amorphous form of InGaZnO₄, O atom (bonded to 2 In and 1 Ga; 3.08 Å from the defect) at interstitial H (charge +1; as a hydroxyl; nearest metals Ga at 2.5 Å, In at 2.6 Å, In at 2.8 Å, Zn at 2.8 Å and Ga at 2.8 Å)
functional: HSE06 on r2SCAN geometries
remark: such values missed their lab check; a learned potential made the glass; the sign means little, as η is near 1
electric quadrupole coupling constant C_Q of the O-17 nucleus: -5.29 MHz